{"formula": "ZrNbCN", "sg": "Pmm2", "case": "neutral vacancy on the Zr sublattice (next to 2 C and 4 N), 32 atoms per supercell", "xc": "DFT (LDA)", "DOS within ~0.4 eV of EF [states/eV per atom]": 0.331}
{"formula": "Cu2C3S3", "sg": "P-1", "xc": "DFT-PBEsol", "remark": "doubtful: the average over energy may be far from the value at the Fermi level itself, and can even change the other way", "DOS within ~0.4 eV of EF [states/eV per atom]": 0.215}
{"formula": "Ti3SiGe2", "sg": "P63/mmc", "xc": "DFT (LDA)", "DOS within ~0.4 eV of EF [states/eV per atom]": 0.424}
{"formula": "Hf5Ta2C7", "sg": "C2/m", "case": "N substituting for C (site 4 of 4), 1 in 21", "xc": "DFT-HSE06", "DOS within ~0.4 eV of EF [states/eV per atom]": 0.182}
{"formula": "HfVS2TeSe", "case": "freestanding sheet", "xc": "r2SCAN+rVV10", "DOS within ~0.4 eV of EF [states/eV per atom]": 0.387, "near-EF spin polarization [%]": 70.61, "highest spin moment of any atom [μ_B]": 1.480}
{"formula": "CoNiGe", "sg": "Pmc21", "xc": "DFT-HSE06", "DOS within ~0.4 eV of EF [states/eV per atom]": 0.417}
{"formula": "La2Pt3NiIn2", "sg": "P3m1", "case": "neutral Ni on the Pt site (next to 3 In, 4 La, 1 Ni and 3 Pt), 32 atoms per supercell", "xc": "mBEEF", "DOS within ~0.4 eV of EF [states/eV per atom]": 0.528}
{"formula": "HfNbInC", "sg": "P-3m1", "case": "neutral vacancy on the C sublattice (next to 6 Nb), 32 atoms per supercell", "xc": "r2SCAN+SOC", "DOS within ~0.4 eV of EF [states/eV per atom]": 0.463}
{"formula": "CaRh3Sn2", "sg": "P6mm", "case": "neutral Sn on the Rh site, 36 atoms per supercell", "xc": "optB88-vdW", "DOS within ~0.4 eV of EF [states/eV per atom]": 0.421}
{"formula": "Sc2TiRh5B2", "sg": "P4/mbm", "case": "Hf atom occupying a Sc lattice site, 1 in every 8 substituted", "xc": "r2SCAN+SOC", "DOS within ~0.4 eV of EF [states/eV per atom]": 0.295}
{"formula": "Zr4Co7Ge6", "sg": "Im-3m", "xc": "DFT-PBEsol", "DOS within ~0.4 eV of EF [states/eV per atom]": 0.557}
{"formula": "Hf6ZrTiN2", "sg": "Fm-3m", "xc": "DFT-HSE06", "DOS within ~0.4 eV of EF [states/eV per atom]": 0.729, "Hill-averaged shear modulus GH [GPa]": 87.17, "aggregate Young's modulus Y (VRH) [GPa]": 219.2, "highest phonon frequency at q = 0 for the cell used in the calculation [cm^-1]": 533.6, "energy relative to the composition-weighted average of Hf3ZrN and Hf3TiN in their Pm-3m forms [meV per atom]": 10.49, "νH": 0.257}
{"formula": "La2Zn3InAl4", "sg": "P-4m2", "case": "neutral In on the La site, 30 atoms per supercell", "xc": "DFT-PBEsol", "DOS within ~0.4 eV of EF [states/eV per atom]": 0.323}
{"formula": "Y2Ni4GeAs3", "sg": "P-4m2", "xc": "DFT-r2SCAN", "DOS within ~0.4 eV of EF [states/eV per atom]": 0.459}
{"formula": "Mg3La3PdAu2", "sg": "P31m", "case": "neutral vacancy on the Au sublattice, 54 atoms per supercell", "xc": "rMGGAC", "DOS within ~0.4 eV of EF [states/eV per atom]": 0.850}
{"formula": "Ca2ScMoO6", "sg": "C2/m", "case": "Ta substituting for Mo, 1 in 4", "xc": "r2SCAN+D3(BJ)", "DOS within ~0.4 eV of EF [states/eV per atom]": 0.145, "near-EF spin polarization [%]": 89.42, "net spin magnetisation per cell [μ_B]": 3, "highest spin moment of any atom [μ_B]": 0.623}
{"formula": "CsCl-type RhGa", "case": "neutral Rh on the Ga site, 32 atoms per supercell", "xc": "OFR2", "DOS within ~0.4 eV of EF [states/eV per atom]": 0.436}
{"formula": "TiCoAl", "sg": "I4mm", "xc": "r2SCAN+rVV10", "DOS within ~0.4 eV of EF [states/eV per atom]": 0.882}
{"formula": "Y4PtGa3", "sg": "Cm", "case": "neutral Pt on the Y site (next to 5 Ga and 2 Pt), 32 atoms per supercell", "xc": "DFT-r2SCAN", "DOS within ~0.4 eV of EF [states/eV per atom]": 0.655}
{"formula": "Ba2RuIrGa6", "sg": "Fm-3m", "case": "Hg atom occupying a Ga lattice site, 1 in every 24 substituted", "xc": "DFT (LDA)", "DOS within ~0.4 eV of EF [states/eV per atom]": 0.394}
{"formula": "Rh3InPbS2", "sg": "R-3m", "case": "neutral vacancy on the S sublattice, 28 atoms per supercell", "xc": "DFT-r2SCAN", "DOS within ~0.4 eV of EF [states/eV per atom]": 0.379}
{"formula": "Rh2CuSi", "sg": "Fm-3m", "case": "Mn substituting for Cu, 1 in 8", "xc": "DFT-HSE06", "DOS within ~0.4 eV of EF [states/eV per atom]": 0.232, "near-EF spin polarization [%]": -8.67, "net spin magnetisation per cell [μ_B]": 5.651, "highest spin moment of any atom [μ_B]": 4.177}
{"formula": "AlB2-type ScB2", "sg": "P6/mmm", "case": "N atom occupying a B lattice site, 1 in every 16 substituted", "xc": "DFT-HSE06", "DOS within ~0.4 eV of EF [states/eV per atom]": 0.214}
{"formula": "UReB3", "sg": "P63/mmc", "case": "Sr atom occupying a U lattice site, 1 in every 6 substituted", "xc": "DFT-HSE06", "DOS within ~0.4 eV of EF [states/eV per atom]": 0.244}
{"formula": "MnFe5Co6", "sg": "C2/m", "case": "Pt atom occupying a Co lattice site (next to 6 Fe and 2 Mn), 1 in every 12 substituted", "xc": "DFT-r2SCAN", "DOS within ~0.4 eV of EF [states/eV per atom]": 0.371, "near-EF spin polarization [%]": -23.22, "net spin magnetisation per cell [μ_B]": 57.65, "highest spin moment of any atom [μ_B]": 3.560}
{"formula": "theta-TaN", "sg": "P-6m2", "case": "P substituting for N, 1 in 18", "xc": "r2SCAN+SOC", "DOS within ~0.4 eV of EF [states/eV per atom]": 0.041}
{"formula": "Y8GaSe4S3", "sg": "R-3m", "xc": "TM", "DOS within ~0.4 eV of EF [states/eV per atom]": 0.360}
{"formula": "C14 TaCo2", "sg": "P63/mmc", "case": "Sn atom occupying a Co lattice site (site 2 of 2), 1 in every 24 substituted", "xc": "DFT-HSE06", "DOS within ~0.4 eV of EF [states/eV per atom]": 0.436, "near-EF spin polarization [%]": 25.10, "net spin magnetisation per cell [μ_B]": 49.17, "highest spin moment of any atom [μ_B]": 2.201}
{"formula": "Sn6GeSi5", "sg": "Pm", "case": "neutral vacancy on the Sn sublattice (site 2 of 6), 24 atoms per supercell", "xc": "DFT-r2SCAN", "DOS within ~0.4 eV of EF [states/eV per atom]": 0.204}
{"formula": "Ti2In5", "sg": "P4/mbm", "case": "Nb substituting for Ti, 1 in 8", "xc": "DFT-HSE06", "DOS within ~0.4 eV of EF [states/eV per atom]": 0.451}
{"formula": "Sr4Al5Ga", "sg": "Amm2", "xc": "DFT-r2SCAN", "DOS within ~0.4 eV of EF [states/eV per atom]": 0.584, "Hill-averaged shear modulus GH [GPa]": 25.93, "aggregate Young's modulus Y (VRH) [GPa]": 63.06, "νH": 0.216, "longitudinal wave velocity of the polycrystalline aggregate [km s⁻¹]": 4.829, "polycrystalline transverse sound velocity [km s⁻¹]": 2.906}
{"formula": "PdTe2", "sg": "P-3m1", "case": "Ir substituting for Pd, 16.7% Ir", "xc": "DFT (LDA)", "DOS within ~0.4 eV of EF [states/eV per atom]": 0.458}